[HSE06] CuBSeS (space group P-4), 2 + 2 superlattice: computed energy band gap = 2.6 eV
[MACE-MPA-0 (machine-learned potential)] rock-salt InP: polycrystalline longitudinal elastic wave velocity vl = 4.763 km s⁻¹, transverse acoustic velocity vT in polycrystalline form = 2.526 km s⁻¹, Debye characteristic temperature from elastic data = 304.2 K [experiment: InP (F-43m): transverse speed of sound = 3.08 km/s, Debye temperature = 322 K (calorimetric, low-temperature specific heat); InP (zincblende, F-43m): longitudinal speed of sound = 5.13 km/s (300 K)]